* SmPtP (P-6m2): DFT-r2SCAN (remark: 4f levels left out) computed band-gap energy (incl. SOC) 0.00 eV
* A-type gadolinium sesquioxide, at 300 K: DFT-r2SCAN a-axis lattice thermal conductivity 5.1 W/m-K, b-axis lattice thermal conductivity 5.1 W/m-K, lattice thermal conductivity κ_l in the c direction 4.8 W/m-K [measured: Gd2O3 (Ia-3): thermal conductivity = 0.1 W/(cm K)]
* monoclinic N1 P1 Sr2 Zn1 (P21/m): DFT-r2SCAN F_vib(50 K) 38 meV atom⁻¹, F_vib(100 K) 35 meV atom⁻¹, F_vib(200 K) 18 meV atom⁻¹, F_vib(298 K) -10 meV atom⁻¹, F_vib(600 K) -134 meV atom⁻¹, F_vib(1000 K) -358 meV atom⁻¹
* ZnCo2Se4 (Fd-3m), electrons: HSE06 + spin-orbit coupling Seebeck coefficient at 900 K and a carrier concentration of 1e+18 cm⁻³ -335 uV/K, Seebeck coefficient at 900 K and a carrier concentration of 1e+19 cm⁻³ -562 uV/K, Seebeck coefficient at 900 K and a carrier concentration of 1e+20 cm⁻³ -379 uV/K, Seebeck coefficient at 900 K and a carrier concentration of 1e+21 cm⁻³ -188 uV/K
* orthorhombic Ba2 O1 S1 (Pmn21): r2SCAN+rVV10 and r2SCAN main Raman peak position 222 cm⁻¹, percentage of the total Raman spectral area in the strongest line 19, scattering efficiency of the strongest Raman line 61 ×10⁻⁹ per cm per sr, combined scattering efficiency of all Raman-active modes 330 ×10⁻⁹ per cm per sr, average electronic dielectric constant 4.27
* hexagonal Sc5 Sn3 (P63/mcm): DFT-r2SCAN mean Sc on-site force constant 95 N/m, mean Sn on-site force constant 120 N/m
* trigonal Al4 C4 Hf1 (P-3m1): PBEsol + spin-orbit coupling electron-phonon coupling parameter λ_ep 0.22, share of the total EPC constant due to the three lowest-frequency phonon branches 12 %, T_c 0.00 K, superconducting critical temperature T_c (anisotropic calculation) 0.13 K, electronic specific heat coefficient γ including electron-phonon enhancement 3.9 mJ/(K² mol of formula units), DOS at E_F summed over both spin channels 0.15 per eV per atom
* orthorhombic In1 P3 Si1 (Pnma): r2SCAN + spin-orbit coupling (remark: The undoped crystal's own electrons and holes change the coefficient by 10 μV/K or more up to 10¹⁸ per cm³ at 300 K, up to 10¹⁹ at 600 K and up to 10²⁰ at 900 K, and the second set's often at heavier doping and lower temperature too. Those values, of which some even have their sign reversed, hang on the gap, and on giving electrons and holes the same relaxation time. r2SCAN usually makes a gap too narrow. HSE06 gives these bands a gap of 0.50 eV) intrinsic Seebeck coefficient along the c axis at 300 K 214 uV/K, intrinsic Seebeck coefficient along the c axis at 600 K 152 uV/K, intrinsic Seebeck coefficient along the c axis at 900 K 126 uV/K